## gaseous Mn(allyl)2
ωB97M(2)//PBE0-D3(BJ) results
remark: a ground state's spin is unsure
energy of the sextet relative to the quartet: 44.1 kJ/mol

## gaseous RuI3
PBE0-D3(BJ) results
energy of the sextet relative to the quartet: 16.5 kJ/mol
energy of the doublet relative to the quartet: 40.6 kJ/mol

## gaseous RuF
ωB97M-V//PBE0-D3(BJ) results
remark: spin-orbit coupling is treated only roughly
energy of the sextet relative to the quartet: 54.6 kJ/mol
energy of the broken-symmetry doublet relative to the quartet: 57.1 kJ/mol

## gaseous FeCl
ωB97M(2)//PBE0-D3(BJ) results
remark: a ground state's spin is unsure
energy of the sextet relative to the quartet: -3.2 kJ/mol